DFT results

Task: estimate the PBEsol at r2SCAN's lattice result for a pair made of carbon on the silicon site and oxygen incorporated on the carbon sublattice (C(Si)–O(C)) in 3C-SiC [F-43m, cubic] (3C polytype, charge +1, C3v symmetry).
Answer: interatomic distance d_C–C from the defect C, averaged over 3 adjacent C atoms 1.549 Å and interatomic distance d_O–Si from the defect O, averaged over 3 adjacent Si atoms 1.844 Å